First-principles data

Q: What does r2SCAN+D3(BJ)-ATM+SOC give for La3Au3BiSbPH3 in No. 146?
A: The reciprocal of the direction-averaged inverse hole effective mass is 0.219 m₀ and the La3Au3Bi2SbH3–La3Au3SbP2H3 mixing energy (R3 endmembers as reference) is -3.603 meV per atom.

Q: What does DFT-r2SCAN give for In2MnMgF6 in No. 225 (remark: doubtful)?
A: The reciprocal of the direction-averaged inverse hole effective mass is 7.386 m₀.

Q: What does r2SCAN+D3(BJ) give for Rb2P3N3 in No. 69 (remark: doubtful)?
A: The reciprocal of the direction-averaged inverse hole effective mass is 0.428 m₀.

Task: estimate the DFT-r2SCAN result for BaSr2O3 in No. 71 (remark: doubtful).
Answer: reciprocal of the direction-averaged inverse hole effective mass 1.400 m₀

Q: What does DFT (LDA) give for SrLa2ZrO6 in No. 148?
A: The reciprocal of the direction-averaged inverse hole effective mass is 1.735 m₀.

Q: What does optB88-vdW give for Rb4H4TeSSe2 in Cm?
A: The reciprocal of the direction-averaged inverse hole effective mass is 0.828 m₀.

Q: What does rMS-RPBEl give for LaInSe2 in No. 4 (remark: doubtful: the gap is so narrow that the bands may be inverted)?
A: The reciprocal of the direction-averaged inverse hole effective mass is 0.206 m₀.

Task: estimate the r2SCAN+D3(BJ) result for InSbSTe2 in No. 12 (remark: doubtful).
Answer: reciprocal of the direction-averaged inverse hole effective mass 0.613 m₀

Q: What does DFT-r2SCAN give for Ga5NP4 in Imm2?
A: The reciprocal of the direction-averaged inverse hole effective mass is 0.340 m₀.

Task: estimate the DFT-PBEsol result for Cs2RbIrH6 in No. 225 (remark: doubtful).
Answer: reciprocal of the direction-averaged inverse hole effective mass 7.494 m₀

Q: What does OFR2 give for Pb3Ge2S3Se2 in No. 160?
A: The reciprocal of the direction-averaged inverse hole effective mass is 0.144 m₀.

Task: estimate the DFT-r2SCAN result for Ba2SrMgS4 in No. 10.
Answer: reciprocal of the direction-averaged inverse hole effective mass 0.586 m₀

Task: estimate the rSCAN result for Be4SeO3 in No. 215 (remark: doubtful).
Answer: reciprocal of the direction-averaged inverse hole effective mass 0.749 m₀

Task: estimate the TASK result for RbBa2TaO5 in No. 71 (remark: doubtful).
Answer: reciprocal of the direction-averaged inverse hole effective mass 3.219 m₀

Q: What does MVS give for Sn2PtS4Se2 in No. 156?
A: The reciprocal of the direction-averaged inverse hole effective mass is 1.313 m₀.

Task: estimate the r2SCAN+rVV10 result for K2SrPb2Se4 in No. 12 (remark: doubtful).
Answer: reciprocal of the direction-averaged inverse hole effective mass 0.959 m₀